DFT results

Compound, System, Theory, Remark, N 1s core-electron binding energy shift ΔCEBE relative to N with 2 H and C as bonded neighbours in aniline vapour [eV]
hydroxylated α-Al2O3(0001) termination with 15.3 μ-OH/nm², "N atom (in C6H6N; bonded to H and C, and to 2 Al of the surface; donating 2 H bonds to O) of the adsorbed product of the step OH* + aniline → NHPh* + H2O, coverage 0.73 per nm²", PBEsol ΔSCF on r²SCAN+rVV10 geometries, not checked against measurements; the product may have lower forms, -3.67